Computed values

CuRu9Fe2 in P4/mmm, +1.5% biaxial strain in the (001) plane by MACE-MPA-0 (machine-learned potential) → strain energy 6.453 meV atom⁻¹, average in-plane stress (tensile positive) 4.979 GPa